DFT results

formula; space group; functional; result
Sn₃C₂Si₃; P3m1, No. 156; DFT-r2SCAN; D(E) averaged from about 0.2 eV below to about 0.2 eV above E_F 0.309 states/eV per atom
MoPt5; P4/mmm; DFT (LDA); D(E) averaged from about 0.2 eV below to about 0.2 eV above E_F 1.194 states/eV per atom
AlVO₃; P6₃/mmc, No. 194; DFT-PBEsol; "D(E) averaged from about 0.2 eV below to about 0.2 eV above E_F 0.884 states/eV per atom; DOS spin polarization near E_F 100 %; maximum spin magnetic moment on a single atom 1.851 μB"
Zn₄S₂SeTe; P4/mmm, No. 123; vdW-DF-cx; D(E) averaged from about 0.2 eV below to about 0.2 eV above E_F 0.302 states/eV per atom
Ni₃Si₄; C2/m, No. 12; vdW-DF2; D(E) averaged from about 0.2 eV below to about 0.2 eV above E_F 0.338 states/eV per atom
PbAlZn₄Y₄; P4/m, No. 83; MVS; D(E) averaged from about 0.2 eV below to about 0.2 eV above E_F 0.443 states/eV per atom
CuIrLa; Imma, No. 74; DFT-HSE06; D(E) averaged from about 0.2 eV below to about 0.2 eV above E_F 0.284 states/eV per atom
LuCu5; P6/mmm; WC; D(E) averaged from about 0.2 eV below to about 0.2 eV above E_F 0.507 states/eV per atom